Calculated properties

- Ge₃N₄ [R3̄m, no. 166]: r2SCAN density 5.79 g/cc, decomposition energy ΔEd (compound minus competing phases) 88 meV/atom, cohesive energy 4.47 eV/atom; vs experiment: Ge3N4 (phase not stated): density 5.25 g/cm³ (300 K)
- Mn₆SiB₂ [Immm, no. 71]: r2SCAN density 6.66 g/cc, decomposition energy ΔEd (compound minus competing phases) 84 meV/atom, cohesive energy 4.29 eV/atom, N(EF) 0.43 per eV per atom
- CrZrMg₂ [P4/nmm, no. 129]: r2SCAN density 3.90 g/cc, decomposition energy ΔEd (compound minus competing phases) 68 meV/atom, cohesive energy 3.09 eV/atom, N(EF) 0.55 per eV per atom
- MoScO₂ [P2₁/m, no. 11], nonmagnetic calculation: r2SCAN density 5.34 g/cc, cohesive energy 6.44 eV/atom, N(EF) 0.07 per eV per atom
- Mg3B6C8 [P21]: r2SCAN density 2.38 g/cc, cohesive energy 6.24 eV/atom
- Ga₂Te [P4/nmm, no. 129]: r2SCAN+rVV10 density 6.26 g/cc, decomposition energy ΔEd (compound minus competing phases) 228 meV/atom, cohesive energy 2.91 eV/atom, N(EF) 0.42 per eV per atom
- Ga₃NiLa₂ [P6/mmm, no. 191]: r2SCAN density 6.61 g/cc, decomposition energy ΔEd (compound minus competing phases) 72 meV/atom, cohesive energy 4.15 eV/atom, N(EF) 0.90 per eV per atom
- Al₃CuO₆ [Ia3̄, no. 206]: r2SCAN density 4.43 g/cc, decomposition energy ΔEd (compound minus competing phases) 71 meV/atom, cohesive energy 5.74 eV/atom
- Sc₂GeSe₅ [C2/c, no. 15]: r2SCAN+rVV10 density 4.81 g/cc, decomposition energy ΔEd (compound minus competing phases) 138 meV/atom, cohesive energy 4.46 eV/atom
- TlRb₂CsAt₄ [R3̄m, no. 166]: r2SCAN+rVV10 density 6.28 g/cc, decomposition energy ΔEd (compound minus competing phases) 14 meV/atom
- Sb₂B₄O₁₂C₂ [P1, no. 1]: r2SCAN+rVV10 density 3.35 g/cc, decomposition energy ΔEd (compound minus competing phases) 92 meV/atom, cohesive energy 5.91 eV/atom
- Ti₄ScP₅ [P6₃/mmc, no. 194]: r2SCAN+rVV10 density 4.06 g/cc, decomposition energy ΔEd (compound minus competing phases) 125 meV/atom, cohesive energy 5.44 eV/atom, N(EF) 0.57 per eV per atom